Simulation summary

compound; space group; case; theory; remark; result
Ti2Si3C5; P3m1, No. 156; -; GGA-PBEsol; -; "elastic constant C13 108.0 GPa; elastic constant C33 358.5 GPa; elastic constant C44 45.07 GPa; polycrystalline Poisson's ratio ν (Hill average) 0.312; longitudinal sound velocity vl (polycrystalline) 9.337 km/s; S-wave velocity of the polycrystalline material 4.878 km/s"
GeIn2S2Te2; R3m; -; r2SCAN+rVV10; -; D(E) averaged from about 0.2 eV below to about 0.2 eV above EF 0.250 states/eV per atom
Al3PSb2; P3m1, No. 156; +1.6% [0001] uniaxial strain; HSE06; -; calculated electronic band gap 0.89 eV
Pt2Sn3S8Se2; P3m1, No. 156; -; r2SCAN+D3(BJ); without LO-TO splitting; maximum zone-center phonon frequency (no LO-TO splitting) 364 cm⁻¹
SrLiSi; P63/mmc; -; r2SCAN+SOC; doubtful; D(E) averaged from about 0.2 eV below to about 0.2 eV above EF 1.095 states/eV per atom
Heusler FeCo2Ge; Fm-3m; -; SevenNet-0 (machine-learned potential); -; volume 11.8 A^3/atom
vanadium(V) oxide; P-1, No. 2; +2% strain along [100], no Poisson relaxation; rVV10; -; softest optical mode frequency at q = 0 (negative if unstable) 72.91 cm⁻¹
MgCdBaTe3; Cmcm, No. 63; -; r²SCAN; -; "softest optical mode frequency at q = 0 (negative if unstable) 25.53 cm⁻¹; mean electronic dielectric constant ε∞ 7.480; polarization-averaged long-wavelength refractive index 2.735"